Simulation summary

We ran RS-DDH on Cd5 Mg1 Te6 (C222) and found that its calculated band gap is 1.8 eV.
We ran v2-sregTM on In2Ga2P3Sb (R3m) and found that its calculated band gap is 0.0 eV.
When Al3 In4 P6 Sb1 (Cm) (+1.5% shear strain between [001] and [010]) is calculated with HSE06 hybrid DFT, the calculated band gap is 1.8 eV.
When As4 B8 P3 Sb1 (Pm) is calculated with DFT (PBEsol), the calculated band gap is 0.7 eV.
When As4 Ba1 Mg2 Sr3 (Cm) (-0.75% uniaxial strain along [001]) is calculated with DD-r2SCANH, the calculated band gap is 2.1 eV.
When monoclinic HfO2 (P21/c) (+3% uniaxial strain along [001], other dimensions held) is calculated with mBJ, the calculated band gap is 5.8 eV. In experiments on unstrained HfO2 (monoclinic, P21/c), the band gap is 6.0 eV (approximate).
When Zn3Al (C2/m) (-1% biaxial strain in the (010) plane) is calculated with HSE06 hybrid DFT, the calculated band gap is 0.0 eV.
We ran HSE06 hybrid DFT on LaBiO2Se (I4mm) and found that its calculated band gap is 2.2 eV.
When Cs1 Cu1 Si2 (P42/mmc) is calculated with RS-DDH, the calculated band gap is 1.7 eV.
We ran PBEsol+DMFT on Ti3AlN2 MAX phase and found that its calculated band gap is 0.0 eV.
We ran LDA (VWN) on Ir1 Pb2 (Fm-3m) and found that its calculated band gap is 0.0 eV.
When Ba1 Sr2 Y1 (P4/mmm) is calculated with HSE06 hybrid DFT, the calculated band gap is 0.0 eV.
When As1 In2 P1 (P3m1) (-2.4% biaxial strain in the (0001) plane) is calculated with HSEsol, the calculated band gap is 0.7 eV.
When Mg2InRu3Ir3Sn3 (Imm2) is calculated with HSE06 hybrid DFT, the calculated band gap is 0.0 eV.
When As1 B4 P2 Sb1 (Pmm2) is calculated with r2SCAN meta-GGA, the calculated band gap is 0.8 eV.
We ran r2SCAN50 on In4As3Sb (R3m) and found that its calculated band gap is 1.7 eV.
We ran HSE06 hybrid DFT on CuAl2-type Ta2Ni (-1% biaxial strain in the (100) plane) and found that its calculated band gap is 0.0 eV. When unstrained Ta2Ni (C16, I4/mcm) is measured, the band gap is 0 eV (a metal, no gap).
When Rb2SiH6 (Fm-3m) is calculated with HISS+SOC, the calculated band gap is 3.6 eV.
We ran DFT (PBEsol) on Zr5Si (Cmmm) (on the lattice of Ta5Si) and found that its calculated band gap is 0.0 eV.
We ran DFT (PBEsol) on Au2 S4 Si1 Zn1 (Pmn21) and found that its calculated band gap is 1.3 eV.
We ran DFT-LDA on S3 Se3 Sn2 Zr1 (P3m1) (-1% biaxial strain in the (0001) plane) and found that its calculated band gap is 0.2 eV.
When CuAu-ordered CuAlSe2 is calculated with rSCAN, the calculated band gap is 1.2 eV. Experiment gives CuAlSe2 (chalcopyrite, I-42d) a band gap of 2.71 eV.
When GaN (P42/mnm) (at 4 GPa) is calculated with GW (G₀W₀@HSE06), the calculated band gap is 3.7 eV. Experimentally, GaN (wurtzite, P63mc) at ambient pressure has a band gap of 3.3 eV.
We ran HISS on Cu1 Ir2 Nb1 (P4/mmm) and found that its calculated band gap is 0.0 eV.